Calculated properties

At the a dielectric-dependent hybrid + spin-orbit coupling level, a β-AlIn0.25Ga0.75O3/β-Al0.75Ga1.25O3 heterostructure grown on β-AlIn0.25Ga0.75O3(010) shows a CBM of β-Al0.75Ga1.25O3 relative to β-AlIn0.25Ga0.75O3 of 0.162 eV, a calculated band gap of β-AlIn0.25Ga0.75O3 of 5.796 eV and a calculated band gap of β-Al0.75Ga1.25O3 of 5.846 eV. At the DFT-r2SCAN level, a-AlNdO3 on GaN (remark: a learned potential made the glass) shows a mass density of the insulator of 5.131 g/cm3 and a gate dielectric optical permittivity ε_opt of 3.406. According to r²SCAN+rVV10, Pm-3m HoMg(111) on R-3c AlF3(0001) has a shortest nearest-neighbour distance across the interface of 2.04 angstrom and an interfacial dipole shift of -1.62 eV. According to r²SCAN+rVV10, orthorhombic WTe2 (001) deposited on cubic Al (111) has a work of separation W_sep of 0.44 J/m2, a shortest nearest-neighbour distance across the interface of 3.10 angstrom and a work function of WTe2 minus that of Al of 0.59 eV. At the r²SCAN+rVV10 level, Fm-3m VH2(111) on Pm-3m HoTl(111) shows a work of separation W_sep of 1.76 J/m2, a shortest nearest-neighbour distance across the interface of 2.34 angstrom and a work function of VH2 minus that of HoTl of 1.48 eV. At the HSE06 + spin-orbit coupling level, an In0.9375Al0.0625As/AlAs0.25Sb0.75 heterostructure grown on InAs(001) shows a CBM of AlAs0.25Sb0.75 relative to In0.9375Al0.0625As of 1.144 eV, a VBM of In0.9375Al0.0625As relative to AlAs0.25Sb0.75 of -0.126 eV, a calculated band gap of In0.9375Al0.0625As of 0.394 eV and a calculated band gap of AlAs0.25Sb0.75 of 1.412 eV. According to DFT-r2SCAN, the MoSi2/Si interface with MoSi2(110) ∥ Si(111) (remark: an idealized interface; this method failed its lab check) has an n-type Schottky barrier height of 0.31 eV and a Φ_Bp of 0.47 eV. At the DFT-r2SCAN level, YPt3 on top of Ge (100) shows an interfacial energy per unit area (γ_int) of -0.09 J/m2. According to r²SCAN+rVV10, cubic ZrO2 (111) deposited on orthorhombic Ag2GeS3 (100) has a work of separation W_sep of 0.40 J/m2, a shortest nearest-neighbour distance across the interface of 2.38 angstrom and an interfacial dipole shift of -0.20 eV. According to r²SCAN with HSE06 band edges, ZrGe on top of AlGaSb2 (001) (remark: this method failed its lab check) has an E_c − E_F at the interface of 0.44 eV and an E_F − E_v at the interface of 0.41 eV. At the DFT-r2SCAN level, CoP on top of β-Ga2O3 (100) shows an interfacial energy per unit area (γ_int) of 1.83 J/m2. According to dielectric-dependent PBE0, a-Ca2Sm2O5 on GaN (remark: a learned potential made the glass; 4f levels left out) has a calculated E_g (insulator) of 4.889 eV. At the r²SCAN+rVV10 level, epitaxial SrHfO3 on Ge(001), with 6 added O atoms (remark: an idealized interface; not checked against measurements) shows an inverse areal capacitance of the interface with ions held fixed of 5.2 m²/F and a clamped-ion EOT penalty of 1.8 angstrom. At the DFT-HSE06 level, tetragonal CuGaTe2 (110)/tetragonal CuInSe2 (110) shows a VBM of CuGaTe2 relative to CuInSe2 of 0.55 eV. According to r²SCAN with HSE06 band edges, VNi3 on top of c-BN (110) (remark: this method failed its lab check) has an E_c − E_F at the interface of 3.02 eV and an E_F − E_v at the interface of 2.76 eV. At the DFT-r2SCAN level, the interface between largely disordered NiSr and a-HfO2 (remark: a learned potential made the glass; this method failed its lab check) shows an effective workfunction Φ_eff of 3.323 eV. At the r²SCAN+rVV10 level, orthorhombic FeAl6 (001) deposited on hexagonal MoTe2 (0001) (remark: this method failed a lab check: work of separation) shows a work of separation W_sep of 0.57 J/m2. According to DFT-r2SCAN, CoSn2 on top of β-Ga2O3 (-201) has an interfacial energy per unit area (γ_int) of 0.83 J/m2. According to r²SCAN+rVV10, GaN (10−10) covered by Nb (110) (remark: this method failed its lab check) has a work of separation W_sep of 3.22 J/m2, a metal–substrate work of adhesion W_a (not exceeding 2σ_metal) of 3.22 J/m2 and a contact angle (CA) of 73 deg. According to r²SCAN+rVV10 with HSE06 band edges, I41/amd TbPO4(100) on I4/mmm La2O2Te(101) (remark: 4f levels left out) has a VBM of TbPO4 relative to La2O2Te of -4.28 eV and a CBM of TbPO4 relative to La2O2Te of 1.01 eV. At the r²SCAN+rVV10 level, cubic ThP (100) deposited on tetragonal Cu2WS4 (001) shows a shortest nearest-neighbour distance across the interface of 2.87 angstrom and an interfacial dipole shift of -1.52 eV. According to DFT-HSE06, tetragonal ZnGeAs2 (110)/tetragonal MgSiAs2 (110) (remark: not checked against measurements) has a VBM of ZnGeAs2 relative to MgSiAs2 of 0.61 eV and a CBM of ZnGeAs2 relative to MgSiAs2 of -0.09 eV. At the DFT-r2SCAN level, NbO on Ga2AsP(110) shows an interfacial energy per unit area (γ_int) of -0.21 J/m2. According to r²SCAN+rVV10, rhombohedral Ti2O3 (01-12) deposited on orthorhombic Ag2O3 (010) has a shortest nearest-neighbour distance across the interface of 1.64 angstrom and an interfacial dipole shift of -3.17 eV.